Computed values

[HSE06 hybrid DFT] Ba3TaNbCrO9 (P3m1) (remark: doubtful: it includes the strain energy of another functional's geometry): energy of mixing from Ba3Ta2CrO9 and Ba3Nb2CrO9 in the P-3m1 structure = -5.361 meV/atom
[r2SCAN meta-GGA] FePt8 (110) surface (I4/mmm, No. 139), thickness t = 11.7 Å: surface energy = 2.0 J/m2
[DFT (PBEsol)] Zr5GeN8 (I-4, No. 82): volume = 11 Å³/atom
[DFT-LDA] Al3N2P (Cm, No. 8), neutral P vacancy (site 2 of 2), 36-atom host supercell, chemical potentials taken from the elemental phases (remark: doubtful: it includes the strain energy of another functional's geometry): formation energy = 1.9 eV
[DFT (PBEsol)] BaYCo4P4 (101) surface (P4/mmm, No. 123), thickness t = 10.6 Å: density of states within about 0.2 eV of the Fermi level = 0.611 states/eV per atom
[sX-LDA] TlBr (10-10) surface (P6_3/mmc, No. 194), thickness t = 11.6 Å: ionization potential = 5.5 eV
[DFT (PBEsol)] TaNb2O6 (P42/mnm): formation energy = -2.6 eV/atom
[rVV10] W3MoS5Te3 (P3m1), neutral S vacancy (site 1 of 5), 36-atom cell: mean outward shift of the defect site's first shell of neighbours = -0.065 Å, largest shift of a host atom = 0.067 Å
[r2SCAN meta-GGA] ordered Mg0.8Zn0.2S0.8Te0.1Se0.1 (Cm, No. 8): electron effective mass = 0.24 m_e
[optB86b-vdW] Y5InTe4 (I4/m), (100) surface, 9.6 Å film (remark: doubtful: it includes the strain energy of another functional's geometry): surface energy = 0.9 J/m2
[MACE-MPA-0 (machine-learned potential)] Hf2Ta3Nb2C7 (I4mm, No. 107): shear modulus (Hill average) = 213.5 GPa, Young's modulus (Hill average) = 527.4 GPa, elastic constant C11 = 610.4 GPa, elastic constant C12 = 233.5 GPa, elastic constant C13 = 152.7 GPa, elastic constant C33 = 687.1 GPa
[PBEsol+DMFT] Ru3Co3Ni2Al4 (P2/m, No. 10): largest lasting moment of a d shell in the paramagnet = 0.408 μB, largest instantaneous moment of a d shell = 1.463 μB, mass enhancement of the quasiparticles = 1.534
[HSE06 hybrid DFT] LaPdTl (P31m), Ge substituting for Tl, 1 in 9: density of states within about 0.4 eV of the Fermi level = 0.501 states/eV per atom
[DFT-LDA] Sc6RuGa2 (P-62m), (10-10) surface, 13.2 Å film: density of states within about 0.2 eV of the Fermi level = 1.360 states/eV per atom
[r²SCAN+rVV10] Ti2ZnN MAX phase, Ti-site Nb, 1 out of 16: substitution energy = 0.9 eV
[MS1] CrAl7 (Fm-3m, No. 225), neutral He interstitial defect, in the aluminum-rich limit, using a cell of 32 atoms (remark: doubtful: it includes the strain energy of another functional's geometry): formation energy = 3.7 eV
[HSE06 hybrid DFT] ordered In0.4Al0.6P0.8Sb0.2 (11-20) surface (R3m, No. 160), thickness t = 4.1 Å: calculated band gap = 2.6 eV
[DFT (PBEsol)] Ni2CuAl4 (010) surface (Amm2, No. 38), thickness t = 4.1 Å: surface energy = 2.1 J/m2
[HISS] Zn2Si33C35 (P1), middle pair (remark: doubtful: it includes the strain energy of another functional's geometry): interaction energy of the pair (negative for attraction) = -0.130 eV
[r2SCAN meta-GGA] Fe3GaSn2 (P6/mmm, No. 191), neutral Ga on the Sn site, cell size N_atoms = 36: mean outward shift of the defect site's first shell of neighbours = -0.058 Å, largest shift of a host atom = 0.094 Å
[RS-DDH] Mg3Zn4O7 (Imm2, No. 44), neutral Zn vacancy (site 2 of 2), cell size N_atoms = 28: calculated widest gap near the Fermi level = 1.851 eV, net spin moment of the cell = 2 μB, largest spin moment on one atom = 0.458 μB
[HSE06 hybrid DFT] Ta5Mo4Co (110) surface (P4/mmm, No. 123), thickness t = 4.5 Å: work function = 4.6 eV
[MACE-MPA-0 (machine-learned potential)] CaCo2SiP (I4mm, No. 107): formation energy = -0.8 eV/atom
[HSE06 hybrid DFT] CrNi5Zn4 (110) surface (P4/mmm, No. 123), thickness t = 3.6 Å: calculated band gap = 0.0 eV
[MACE-MPA-0 (machine-learned potential)] La2AsSb (R-3m), Se substituting for As, 1 in 7: substitution energy = -1.3 eV
[PBEsol+DMFT] Fe2Al, (0001) slab, around 10 Å thick, {111} surface in the parent cubic setting, substitutional Cr on the outermost Fe sites: largest lasting moment of a d shell in the paramagnet = 4.412 μB, largest instantaneous moment of a d shell = 4.487 μB
[PET-OMat-S (machine-learned potential)] CoNi2InSb (P-6m2), neutral Sb vacancy, 30-atom cell, from the pure elements: formation energy = 1.8 eV
[N12] LaPtAs (11-20) surface (P-6m2, No. 187), thickness t = 6.5 Å: work function = 3.3 eV
[PET-OMat-S+D3(BJ) (machine-learned potential)] PtN2 (Pa-3, No. 205), Pt-site Ru, 1 out of 8: substitution energy = 0.3 eV
[r2SCAN meta-GGA] Ti2WAl (P4/mmm, No. 123), Al-site Ni, 1 out of 8: substitution energy = 0.9 eV
[TASK] ordered Ta0.5Nb0.5Co2 (P-6m2, No. 187): density of states within about 0.4 eV of the Fermi level = 1.045 states/eV per atom, spin polarisation near the Fermi level = -34.17 %, largest spin moment on one atom = 1.820 μB
[r²SCAN+SOC] beta-Na2ThF6 (10-10) surface, thickness t = 20.7 Å: calculated smallest direct gap = 7.251 eV